Computed values

compound & symmetry & method & result \\
\hline
Ta$_6$C$_3$S & R$\bar{3}$m, no. 166 & r2SCAN+rVV10, from the Fermi surface & directionally averaged Drude plasma energy 2.23 eV \\
Rb$_2$LuYO$_4$ & Pnnm, no. 58 & HSE06 & magnetization M 0.00 μB per atom \\